First-principles data

Calculations on Ir-193 Moessbauer spectrometry of Ir4CaAs12 in #204 with r2SCAN meta-GGA yield a δIS (Ir, rel. to Ir metal) of -0.26 mm/s.

Calculations on Pt2Ni in #14 with r2SCAN meta-GGA yield an unsigned on-site spin magnetic moment (Ni, w/ SOC) of 1.05 μ_B and a net μ_spin (SOC) of 1.56 μB per formula unit.

With r2SCAN+rVV10, we obtain for CrRbP2Se3S4 in #5 an electron DOS effective mass of 6.3 m0, an effective conduction band density of states (300 K) of 3.9e+20 per cm³, an energy of the next same-spin conduction band above the lowest conduction band of 0.00 eV, a hole effective mass mh* of 3.1 m0, a hole DOS effective mass of 4.7 m0 and a valence-band effective DOS at 300 K of 2.6e+20 per cm³.

With r2SCAN+U, we obtain for FeCrO4F in C2/c an electron DOS effective mass of 2.8 m0, an effective conduction band density of states (300 K) of 1.2e+20 per cm³, an energy of the next same-spin conduction band above the lowest conduction band of 0.05 eV, a hole effective mass mh* of 4.2 m0, a hole DOS effective mass of 6.0 m0 and a valence-band effective DOS at 300 K of 3.7e+20 per cm³.

With r2SCAN meta-GGA, we obtain for Cs2As2OF10 in P21/m a me* of 0.99 m0.

Calculations on CH5NTeZn in #61 with r2SCAN+rVV10 yield a G-modulus of 8.2 GPa, an elastic modulus of 21.2 GPa, a Poisson coefficient of 0.29, a mass per unit volume of 3.40 g/cm³, a bulk modulus of 14.4 GPa and a universal anisotropy of 3.2.

Calculations on IrCoV2 in #123 with r2SCAN meta-GGA yield a bulk modulus of 236 GPa.

Calculations on IrSr6N in #12 with r2SCAN+rVV10 yield a mean Bader charge on strontium atoms of 0.79 e, a mean Bader charge on iridium atoms of -2.69 e and a mean Bader charge on nitrogen atoms of -2.04 e.

With r2SCAN meta-GGA, we obtain for α-tungsten monoboride a colour parameter L* of 83, a color coordinate a* of -2, a CIELAB yellow-blue coordinate b* of 0.00 and a C*ab of 2.

With r2SCAN meta-GGA, we obtain for Al2AuSc in #63 a Sc 3d PDOS at EF (states/eV/Sc atom) of 1.04, an Au 5d PDOS at EF (states/eV/Au atom) of 0.084 and an Al 3p PDOS at EF (states/eV/Al atom) of 0.24.

With r2SCAN+U shifted to the HSE06 gap, we obtain for Mg14FeCrO16 in Pmmm a refractive index extrapolated to infinite wavelength of 1.74, an ε∞ of 3.02, a refractive index at 589 nm of 1.76, a long-wavelength refractive-index anisotropy of 0.013, a refractive-index anisotropy at 589 nm of 0.019 and a reciprocal dispersive power of 39.

Calculations on Cs3AuSi4 in Pmmn with r2SCAN meta-GGA yield an electron DOS effective mass of 1.2 m0, an effective conduction band density of states (300 K) of 3.2e+19 per cm³, a CB1–CB2 separation of 0.00 eV, a hole effective mass mh* of 0.54 m0, a hole DOS effective mass of 2.4 m0 and a valence-band effective DOS at 300 K of 9.4e+19 per cm³.

Calculations on Ga2Ag6Y in #123 with r2SCAN meta-GGA yield an imaginary part of the dielectric constant due to interband transitions at 0.5 eV of 105, an imaginary part of the dielectric constant due to interband transitions at 0.75 eV of 65, an imaginary part of the dielectric constant due to interband transitions at 1 eV of 41, an imaginary part of the dielectric constant due to interband transitions at 1.25 eV of 23, an imaginary part of the dielectric constant due to interband transitions at 1.5 eV of 19 and an imaginary part of the dielectric constant due to interband transitions at 2 eV of 10.

Calculations on Fe4Mn2Cr in #1 with r2SCAN meta-GGA yield a spontaneous magnetization of 1.81 T and a DOS spin polarization at EF of -25 %.

With HSE06 hybrid DFT, we obtain for TiLa2Na3S6 in #12 a largest unsigned sphere-projected magnetic moment among titanium sites of 0.83 μ_B.

Calculations on CrAlO3 in #148 with r2SCAN+U yield an absolute value of the nuclear quadrupole coupling constant of aluminum of 2.23 MHz, a highest NQR transition frequency for Al of 0.668 MHz, a principal component of the electric field gradient at the oxygen site of -4.30 ×10²¹ V/m², an electric field gradient asymmetry η at the oxygen nucleus of 0.37, an absolute value of the nuclear quadrupole coupling constant of oxygen of 2.66 MHz and a highest NQR transition frequency for O of 0.778 MHz.